Task: estimate the HSE06 result for the (110) surface plane of Mn$_{2}$IrSi (F$\bar{4}$3m) (6.1 Å slab).
Answer: total magnetic moment per atom 2.06 Bohr magnetons per atom

Task: estimate the PBEsol result for the (100) surface plane of U$_{2}$Pd$_{2}$Sn (P4/mbm) (11.2 Å slab).
Answer: mean nearest-neighbor separation 2.804 Å, geometric slab thickness excluding atomic radii 9.489 Å and minimum atomic pair distance r$_{min}$ 2.748 Å

Task: estimate the HSE06 result for CoTeI (C2/m).
Answer: computed E$_{g}$ 0.96 eV

Task: estimate the HSE06 result for magnesium-site copper (CuMg) (site 2 of 2) in ordered Mg$_{0.625}$Zn$_{0.375}$O (I4/mmm) (1 out of 10).
Answer: computed energy of the lowest unoccupied state relative to the highest occupied state 3.063 eV, total magnetic moment per cell 1 Bohr magnetons and max. atomic spin moment m$_{s}$ 0.745 Bohr magnetons

Q: What does HSE06 give for molybdenum-site strontium (SrMo) in β-MoGe$_{2}$ (1 out of 9)?
A: The density of states within about 0.4 eV of the Fermi energy is 0.207 states/eV per atom.

Q: What does HSE06 give for the (100) surface plane of LaNiSiN (P4/nmm) (5.7 Å slab)?
A: The density of states within about 0.2 eV of the Fermi energy is 0.309 states/eV per atom.

Task: estimate the r²SCAN+SOC result for the (11-20) surface of V2IrC (P63/mmc) (7.1 Å film) (remark: doubtful: it includes the strain energy of another functional's geometry).
Answer: specific surface energy 3.23 J/m²

Q: What does HISS give for the (11$\bar{2}$0) surface plane of dhcp FeH (P6$_{3}$/mmc) (3.9 Å slab) (remark: doubtful: it includes the strain energy of another functional's geometry)?
A: The specific surface energy is 1.28 J/m².

Task: estimate the r²SCAN+D3(BJ) result for sulfur-site selenium (SeS) (next to 1 Zn) in Zn$_{2}$In$_{2}$S$_{5}$ (R3m) (1 out of 20).
Answer: substitutional energy 0.42 eV

Q: What does PBEsol give for the (001) surface plane of Hf$_{6}$Fe$_{5}$Ni (Immm) (6.6 Å slab)?
A: The specific surface energy is 2.46 J/m².

Task: estimate the SevenNet-0+D3(BJ) (machine-learned potential) result for Zn$_{3}$Sn$_{2}$SiO$_{9}$ (C2).
Answer: cell volume per atom 15.6 Å³/atom

Q: What does HSE06 give for the (100) surface plane of ordered Cd$_{0.4}$Zn$_{0.6}$S (C2) (8.8 Å slab)?
A: The computed E$_{g}$ is 2.23 eV.

Q: What does PBEsol give for the (10$\bar{1}$0) surface plane of CrNi$_{5}$ (P$\bar{6}$2m) (3.7 Å slab)?
A: The total magnetic moment per atom is 0.62 Bohr magnetons per atom.

Q: What does HSEsol give for VTeSe4 (C2/m)?
A: The computed E$_{g}$ is 0.00 eV.

Q: What does HSE06 give for tin-site manganese (MnSn) in Cu$_{2}$ZnSnS$_{4}$ (I$\bar{4}$2m) (1 out of 4)?
A: The computed largest spacing between adjacent energy levels near the Fermi level is 0.886 eV, the computed energy of the lowest unoccupied state relative to the highest occupied state is 0.000 eV, the total magnetic moment per cell is 3 Bohr magnetons and the max. atomic spin moment m$_{s}$ is 4.143 Bohr magnetons.

Task: estimate the HSE06 result for the (110) surface plane of PtAu$_{4}$Ag (Cmc2$_{1}$) (8.4 Å slab) (remark: doubtful: it includes the strain energy of another functional's geometry).
Answer: specific surface energy 1.09 J/m²

Q: What does r2SCAN give for Al$_{7}$P$_{6}$As (R3m)?
A: The length of lattice vector a is 3.894 Å and the lattice parameter c is 66.77 Å.

Task: estimate the PBEsol result for the neutral tin self-interstitial (Sn$_\text{i}$) in Ti$_{6}$Sn$_{2}$O (P$\bar{3}$m1) (27-atom supercell).
Answer: density of states within about 0.4 eV of the Fermi energy 0.860 states/eV per atom

Q: What does PBEsol give for a neutral antimony vacancy (VSb) in NaLi$_{2}$Sb (Fm$\bar{3}$m) (32-atom supercell) (remark: doubtful: the moment doesn't fit the electron count, so bands are partly filled on this k-mesh)?
A: The computed largest spacing between adjacent energy levels near the Fermi level is 0.296 eV and the computed energy of the lowest unoccupied state relative to the highest occupied state is 0.000 eV.

Task: estimate the r2SCAN result for the (110) surface plane of TiCoNiZn (F$\bar{4}$3m) (4.1 Å slab).
Answer: density of states within about 0.2 eV of the Fermi energy 0.650 states/eV per atom

Task: estimate the HSE06 result for Al6N5P (R3).
Answer: optical transition energy (median) 8.736 eV

Task: estimate the HSE06 result for silicon-site germanium (GeSi) in Nb$_{2}$MnSi$_{2}$ (P4/mbm) (1 out of 12) (remark: not the ground state; doubtful: it includes the strain energy of another functional's geometry).
Answer: substitutional energy 0.59 eV

Task: estimate the optPBE-vdW result for Zn substituting for Ga in InGaAl2O6 (R3m) (1 in 4) (remark: doubtful: it includes the strain energy of another functional's geometry).
Answer: substitutional energy 2.66 eV

Q: What does r2SCAN give for Sn substituting for In (4-fold site) in Pd3In7 (Im-3m) (1 in 28)?
A: The density of states within about 0.4 eV of the Fermi energy is 0.215 states/eV per atom.